Formula, Symmetry, System, Theory, E_vac − EF [eV]
FeAsSe, P21/c, "(010) surface, 8.7 Å film", EV93, 4.21